Calculated properties

a-InGaZnO4 (cooling rate 270 K/ps), O atom (bonded to 1 In, 1 Ga and 1 Zn at 1.82 to 2.24 Å), defect-free, quenched sample 7; r2SCAN (remark: such values missed their lab check; a learned potential made the glass); ¹⁷O quadrupolar coupling constant C_Q: 5.64 MHz; quadrupole asymmetry parameter η: 0.23